First-principles data

formula, space group, system, method, remark, result
CuInSn, "P4/nmm, No. 129", -, HSE06, -, theoretical band-gap energy 0.00 eV
Zr4S2Se5Te, "P3m1, No. 156", -, r2SCAN+D3(BJ), without LO-TO splitting, highest optical phonon frequency at Γ 312 cm⁻¹
HfZrRu2Sb2, "P-4m2, No. 115", +1.2% [110] uniaxial strain, rVV10, -, volume 21.8 Å^3/atom
MgRuIrGe, "F-43m, No. 216", -, r2SCAN+SOC, -, D(E) averaged from about 0.2 eV below to about 0.2 eV above E_F 0.350 states/eV per atom; mean magnitude of the group velocity on the Fermi surface 6.896 10⁵ m/s
Pb2Sn2ZnTe5, "P3m1, No. 156", -, PBEsol, -, volume 31.9 Å^3/atom
Sr2BrCl3, P-4m2, -, HSE06, doubtful: it includes the strain energy of another functional's geometry, mixing enthalpy with respect to Fm-3m SrCl2 and Fm-3m SrBr2 12.10 meV per atom
Rb4Au2HCl, "P2/m, No. 10", -, r2SCAN, -, volume 37.2 Å^3/atom
Li4CuNCl2, Immm, -, r2SCAN, -, harmonic mean of the directional hole effective masses 1.068 m₀; highest Gamma-point phonon wavenumber of the calculated cell 799.8 cm⁻¹
ScTiNO2, "I2_12_12_1, No. 24", -, HISS, -, m_e* 0.68 m₀
Pb2SnSe2Te, "Immm, No. 71", -, PBEsol, doubtful: it relaxed to a cell whose proportions differ from the given one's by over 8%, theoretical band-gap energy 0.00 eV
GePb4C, "Cm, No. 8", -, HSE06, -, volume 29.9 Å^3/atom
Li2Hg2PSb, "R3m, No. 160", -0.5% [1-100] uniaxial strain, HISS+SOC, -, volume 21.3 Å^3/atom